DFT results

MACE-MPA-0 (machine-learned potential) gives monoclinic Bi₄Se₄ICl₃ (Pm) a formation energy of -0.68 eV per atom.

MACE-MPA-0 (machine-learned potential) predicts that orthorhombic LaCoIr (Imma) has a formation energy of -0.41 eV per atom.

DFT-PBEsol predicts that rhombohedral SrCaNCl (R3m) has a formation energy of -1.58 eV per atom.

DFT-PBEsol predicts that tetragonal MgZr₄Cu (P4/mmm) has a formation energy of -0.07 eV per atom.